Calculated properties

In experiments on unstrained AlP (F-43m), the thermal conductivity is 0.9 W/(cm K) (300 K). In experiments on unstrained AlP (cubic, F-43m), the thermal conductivity is 92 W/(m K). In experiments on unstrained AlP (zincblende, F-43m), the thermal conductivity is 90 W/(m K) (298 K). PBEsol predicts that AlP in P42/mnm (+1.5% uniaxial strain along [001]) has a lowest zone-center optical phonon frequency (negative if imaginary) of 38.89 1/cm, a lattice thermal conductivity (κ_xx + κ_yy + κ_zz)/3 at 300 K of 39.05 W m⁻¹ K⁻¹, a lattice thermal conductivity κ_⊥ (normal to c) at 300 K of 32.98 W m⁻¹ K⁻¹, a c-axis phonon thermal conductivity κ_ph at T = 300 K of 51.20 W m⁻¹ K⁻¹ and an isotropic average of the lattice thermal conductivity tensor at 300 K in the absence of isotopic disorder of 39.05 W m⁻¹ K⁻¹. PET-MAD-S 1.6+D3(BJ) (machine-learned potential) gives InSe (indium monoselenide) in C2/m (+1.5% biaxial strain in the (100) plane) (remark: doubtful: it relaxed to a cell whose proportions differ from the given one's by over 8%) a lowest zone-center optical phonon frequency (negative if imaginary) of 59.29 1/cm. r²SCAN+D3(BJ) predicts that ScFClI in R3m has a lowest zone-center optical phonon frequency (negative if imaginary) of 96.37 1/cm. PBEsol gives NbRe4 in I4/mmm a lowest zone-center optical phonon frequency (negative if imaginary) of 88.29 1/cm. PBEsol gives RuPd5 in P-62m (+3% uniaxial strain along [11-20]) a lowest zone-center optical phonon frequency (negative if imaginary) of 99.73 1/cm. r²SCAN gives Rb2Ba2BiSb in P-4m2 (on the lattice of K2Ba2BiSb) a lowest zone-center optical phonon frequency (negative if imaginary) of 25.56 1/cm. HSE06 predicts that Ca2Pt2Ga in Immm (on the lattice of Ca2Pt2Sn) has a lowest zone-center optical phonon frequency (negative if imaginary) of 71.55 1/cm. PBEsol predicts that Mg3Te2S in Cc (at 0.5 GPa) has a lowest zone-center optical phonon frequency (negative if imaginary) of 40.19 1/cm, an average ε_∞ of 5.309 and a static refractive index n(0) averaged over directions of 2.304. PET-OMat-S (machine-learned potential) predicts that PdAuIn2 in P-3m1 (-3% biaxial strain in the (0001) plane) has a lowest zone-center optical phonon frequency (negative if imaginary) of 84.93 1/cm. SevenNet-0 (machine-learned potential) predicts that SbSeO in I4/mmm (on the lattice of SbSO) has a lowest zone-center optical phonon frequency (negative if imaginary) of 40.98 1/cm. r²SCAN gives BaAgP in I41md a lowest zone-center optical phonon frequency (negative if imaginary) of 62.72 1/cm, a lattice thermal conductivity (κ_xx + κ_yy + κ_zz)/3 at 300 K of 2.803 W m⁻¹ K⁻¹, a lattice thermal conductivity κ_⊥ (normal to c) at 300 K of 2.956 W m⁻¹ K⁻¹, a c-axis phonon thermal conductivity κ_ph at T = 300 K of 2.496 W m⁻¹ K⁻¹ and an isotropic average of the lattice thermal conductivity tensor at 300 K in the absence of isotopic disorder of 2.817 W m⁻¹ K⁻¹. r²SCAN gives V6B3C in Amm2 a lowest zone-center optical phonon frequency (negative if imaginary) of 242.4 1/cm. BEEF-vdW predicts that GaBr2I in P-1 (at 2 GPa) has a lowest zone-center optical phonon frequency (negative if imaginary) of 21.83 1/cm. r²SCAN predicts that W2ZnO4 in Fd-3m has a lowest zone-center optical phonon frequency (negative if imaginary) of -399.1 1/cm. WC predicts that Sr2AsBr in R-3m has a lowest zone-center optical phonon frequency (negative if imaginary) of 70.85 1/cm. PBEsol gives half-Heusler TiCoAs (at 12 GPa) a lowest zone-center optical phonon frequency (negative if imaginary) of 286.1 1/cm.